Crystal  Case  Method  Remark  Share of the conduction band edge on Mn [%]  Spin splitting of the conduction band edge (minority minus majority) [eV]
In2O3 (Ia-3) with Mn on 3.12% of the In sites (9.5×10²⁰ cm⁻³)  periodic array of neutral dopants, site beside 6 O, at the undoped r2SCAN lattice, site symmetry 2, no spin-orbit coupling  HSE06 on r2SCAN geometries  not checked against measurements; another form is close in energy, and other methods may prefer it  0.7  0.008